Computed values

Al$_{3}$Ga$_{2}$Zn$_{3}$ [R$\bar{3}$m]
functional: DFT-LDA
density of states within about 0.4 eV of the Fermi level: 0.310 states/eV per atom